Computed values

B3PW91 predicts that BaHCl (P4/nmm) has a computed band gap of 4.72 eV.
HSE06 predicts that the (110) surface of Rh3CoGa4 (P4/mmm) (10.5 Å film) has a computed band gap of 0.00 eV.
Measurements on bulk HfNi2Sn (Heusler, Fm-3m) find a band gap of 0 eV (a metal, no gap). HSE06 gives a (110)-oriented full-Heusler HfNi2Sn surface (6.6 Å thick) a computed band gap of 0.00 eV.
r2SCAN+rVV10 predicts that CoRhAs2 (P2_1/m) has a computed band gap of 0.00 eV.
HSE06 gives the (101) surface of Ba3Ni2O6 (I4/mmm) (11.4 Å film) (remark: doubtful) a computed band gap of 0.43 eV.
HISS predicts that IrNi3B2 (C2/m) has a computed band gap of 0.00 eV.
HSE12 predicts that a two-dimensional (2D) nanosheet of MnPd2O6 (P-31m) (number of layers: 1) has a computed band gap of 3.83 eV.
HSE06 predicts that a (111) film of TaH2 (about 10 Å thick, with O for the outermost H) has a computed band gap of 0.00 eV.
Experiment gives CoPt (P4/mmm) a band gap of 0 eV (metallic, no gap). HISS gives CoPt (P-1) a computed band gap of 0.00 eV.
HSE06 predicts that the (110) surface of Ti4MoIr5 (P4/mmm) (8.1 Å film) has a computed band gap of 0.00 eV.
HSE06+D3 gives a two-dimensional (2D) nanosheet of ScTeI (Pmmn) (2-layer slab) a computed band gap of 1.54 eV.
PBEsol predicts that SiGe7N16 (R-3) has a computed band gap of 2.56 eV.